Computed values

At the r²SCAN+rVV10//rev-vdW-DF2 level, the reaction cyclo[C(C(CH2)2)CH(O)CHC(CH)CHCH]* + O* → cyclo[C(C(CH2)2)CH(O)CHC(C)CHCH]* + OH* on Ru(0001) (remark: the same calculation in rev-vdW-DF2 missed its lab check) shows an activation barrier from the separately adsorbed reactants of 1.55 eV.
At the harmonic transition-state theory on optB88-vdW//rev-vdW-DF2 level, the reaction Al(iPr-amd)Cl2* → AlCl2* + iPr-amd* on Al-terminated θ-CuAl2(001) (iPr-amd: N,N'-diisopropylacetamidinate) (remark: the same calculation in rev-vdW-DF2 missed its lab check on barriers) shows a log10 of the forward rate constant in s⁻¹ (200 °C) of 4.7, a log10 of the forward rate constant in s⁻¹ (300 °C) of 6.3, a log10 of the forward rate constant in s⁻¹ (400 °C) of 7.5, a log10 of the backward rate constant in s⁻¹ (300 °C, per site at unit coverages) of 2.1 and a log10 of the reaction probability per collision from the gas (300 °C) of -3.7.
According to LAK on r²SCAN geometries, an H atom (neighbours In at 1.79 Å (which has 5 O), Zn at 1.95 Å (4 O); nearest O at 2.47 and 2.50 Å) at interstitial H (charge -1; as H on metal; nearest metals In at 1.8 Å, Zn at 2.0 Å, In at 2.8 Å, In at 2.9 Å and Ga at 2.9 Å) in amorphous multicomponent oxide with In, Ga and Zn cations in a mole ratio of 2:1:1 (remark: such values missed their lab check, which had only other elements; a learned potential made the glass; usually not the lowest form at this charge) has a quadrupole coupling C_Q of ²H of 0.066 MHz and a field-gradient asymmetry η of 0.12.
According to LDA, wurtzite AlN with 2.08% Be on the cation sublattice and 2.08% O on the anion sublattice (no applied stress, one SQS realization with cell contents Al47BeN47O) has a longitudinal sound speed along c at open circuit of 10.98 km/s.
According to HSEsol, the As-As pair (As_Si–As_Si) in diamond cubic Si (most stable geometry for each charge state) (remark: the pair may not be bound) has a lowest principal value of the elastic dipole (positive if it expands the crystal) (charge +1, Fermi level at the valence band top) of 0.5 eV, a middle principal value of the elastic dipole (positive if it expands the crystal) (charge +1, Fermi level at the valence band top) of 0.5 eV and a highest principal value of the elastic dipole (positive if it expands the crystal) (charge +1, Fermi level at the valence band top) of 9.2 eV.
At the r²SCAN+rVV10 level, a rearranged form of amorphous SiO2 with free OH, after adsorbing 4.1 HF per nm² (1.45 nm² cell) (remark: a rebuilt layer, which a real surface needn't reach; one patch of a glass that a learned potential made) shows a highest occupied level of the slab's upper half (relative to vacuum) of -8.58 eV and a lowest unoccupied level of the slab's upper half (relative to vacuum) of -2.12 eV.
According to r²SCAN-D4/SMD//B3LYP-D4 with 12 explicit outer waters, [Co(H2O)6]³⁺ + C6H5N3 ⇌ [Co(C6H5N3)(H2O)5]³⁺ + H2O in water (ligand, in any protonation state: benzotriazole) (remark: the same calculation in ωB97M-V/SMD missed its lab check; the method's mean absolute error on like measurements is 1.9 log units) has a log10 of the binding constant at 25 °C of 3.5.
According to LDA on r²SCAN+rVV10 geometries, a free-standing (001) film of 4 cation layers cut from polar orthorhombic (Pca21) HfO2 (polar axis c, with 2 H2O taken up on each face per 26 Å² cell) (remark: not checked against measurements) has an energy of the crystal that it was cut from relative to the bulk monoclinic (P21/c) phase of 48.6 meV per cation.